At the DFT-r2SCAN level, Sr4Ta25O40 in No. 10 shows an average interband ε2 from 800 to 2500 nm of 5.3, a volume-normalized absorption cross-section of a small spherical particle in water, averaged over λ = 700–1350 nm of 6.3 μm² per μm³ and a volume-normalized absorption cross-section of a small spherical particle in water, averaged over λ = 400–700 nm of 13.7 μm² per μm³.
At the DFT-r2SCAN level, Nb3Si2 in No. 127 shows an average interband ε2 from 800 to 2500 nm of 38.7, a volume-normalized absorption cross-section of a small spherical particle in water, averaged over λ = 700–1350 nm of 4.7 μm² per μm³ and a volume-normalized absorption cross-section of a small spherical particle in water, averaged over λ = 400–700 nm of 13.3 μm² per μm³.